Calculated properties

r2SCAN+rVV10 predicts that SnNTe [P21/c] (remark: has imaginary modes; without LO-TO splitting) has a maximum zone-center phonon frequency (no LO-TO splitting) of 2373 cm⁻¹.
r2SCAN predicts that trigonal ordered Ba₀.₅Sr₀.₅SO₄ [P3̄m1, #164] (remark: has imaginary modes; without LO-TO splitting) has a maximum zone-center phonon frequency (no LO-TO splitting) of 1189 cm⁻¹.
r2SCAN gives Heusler InAu₂Y (remark: without LO-TO splitting) a maximum zone-center phonon frequency (no LO-TO splitting) of 147 cm⁻¹.
r2SCAN+U gives ludwigite-type Ni₂CoO₅B (remark: without LO-TO splitting) a maximum zone-center phonon frequency (no LO-TO splitting) of 1358 cm⁻¹.
r2SCAN predicts that tetragonal Ho₂Ge₂O₇ [P4₁2₁2, #92] (remark: without LO-TO splitting) has a maximum zone-center phonon frequency (no LO-TO splitting) of 892 cm⁻¹.
r2SCAN+rVV10 predicts that monoclinic CH₅ClNO₃PZn [P2₁/c, #14] (remark: without LO-TO splitting) has a maximum zone-center phonon frequency (no LO-TO splitting) of 3386 cm⁻¹.
r2SCAN predicts that Sr2InAlO5 [Cmc21] (remark: without LO-TO splitting) has a maximum zone-center phonon frequency (no LO-TO splitting) of 804 cm⁻¹.
r2SCAN+U+rVV10 gives monoclinic PdMn₂O₆ [C2/m, #12] (remark: without LO-TO splitting) a maximum zone-center phonon frequency (no LO-TO splitting) of 636 cm⁻¹.
r2SCAN predicts that cubic Bi₆Sr₄O₁₉ [I23, #197] (remark: without LO-TO splitting) has a maximum zone-center phonon frequency (no LO-TO splitting) of 657 cm⁻¹.
r2SCAN gives rhombohedral SnLa₂SrO₆ [R3̄, #148] (remark: without LO-TO splitting) a maximum zone-center phonon frequency (no LO-TO splitting) of 625 cm⁻¹.
r2SCAN predicts that tetragonal Na₄OBr₂ [I4/mmm, #139] (remark: without LO-TO splitting) has a maximum zone-center phonon frequency (no LO-TO splitting) of 413 cm⁻¹.
r2SCAN predicts that monoclinic IrSe₂F [C2/m, #12] (remark: without LO-TO splitting) has a maximum zone-center phonon frequency (no LO-TO splitting) of 386 cm⁻¹.
r2SCAN+U gives monoclinic VMn₂Sr₃O₉ [P2/c, #13] (remark: has imaginary modes; without LO-TO splitting) a maximum zone-center phonon frequency (no LO-TO splitting) of 795 cm⁻¹.
r2SCAN+rVV10 gives monoclinic SnY₂S₄ [C2/m, #12] (remark: without LO-TO splitting) a maximum zone-center phonon frequency (no LO-TO splitting) of 297 cm⁻¹.
r2SCAN+U gives monoclinic FeMgCa₂O₆ [C2/m, #12] (remark: has imaginary modes; without LO-TO splitting) a maximum zone-center phonon frequency (no LO-TO splitting) of 734 cm⁻¹.
r2SCAN gives orthorhombic ZrMgN₂ [Pnma, #62] (remark: without LO-TO splitting) a maximum zone-center phonon frequency (no LO-TO splitting) of 735 cm⁻¹.
r2SCAN gives cubic Cr₄MgCuSe₈ [F4̄3m, #216] (remark: without LO-TO splitting) a maximum zone-center phonon frequency (no LO-TO splitting) of 310 cm⁻¹.
r2SCAN+rVV10 gives In(SeO3)Cl [Pbca] (remark: without LO-TO splitting) a maximum zone-center phonon frequency (no LO-TO splitting) of 854 cm⁻¹.
r2SCAN+U gives Mg2TaMoO6 [R3] (remark: without LO-TO splitting) a maximum zone-center phonon frequency (no LO-TO splitting) of 783 cm⁻¹.
r2SCAN predicts that orthorhombic Ti₃GeO₈ [C222, #21] (remark: without LO-TO splitting) has a maximum zone-center phonon frequency (no LO-TO splitting) of 827 cm⁻¹.
r2SCAN+rVV10 predicts that orthorhombic MnSrBaS₃ [Pnma, #62] (remark: without LO-TO splitting) has a maximum zone-center phonon frequency (no LO-TO splitting) of 323 cm⁻¹.
r2SCAN gives Zr2Cu2In [P42/mnm] (remark: without LO-TO splitting) a maximum zone-center phonon frequency (no LO-TO splitting) of 243 cm⁻¹.
r2SCAN predicts that tetragonal Mg₂BaSi₂ [I4/mmm, #139] (remark: without LO-TO splitting) has a maximum zone-center phonon frequency (no LO-TO splitting) of 353 cm⁻¹.
r2SCAN gives monoclinic AgSnO₅P [C2/c, #15] (remark: without LO-TO splitting) a maximum zone-center phonon frequency (no LO-TO splitting) of 1038 cm⁻¹.